When W on Al's site in luzonite Ga3AlAs4 in P-43m (an ordered alloy) is calculated with DFT (r2SCAN), the shortest W–As separation, defect charge +1 is 2.47 Å, the W off-site displacement, q = +1 is 0.01 Å, the shortest W–As separation, defect charge -1 is 2.43 Å and the W off-site displacement, q = -1 is 0.01 Å.